Calculated properties

Compound, System, Method, Remark, Segregation energy from the same sort of site in bulk Al3Sc (negative if bound) at the most stable site [eV]
Al on the Sc site at the Σ5 (310)[001] symmetric tilt grain boundary of L1_2 Al3Sc, 0.95 solute atoms per nm², DFT (PBEsol), not checked against measurements, -0.95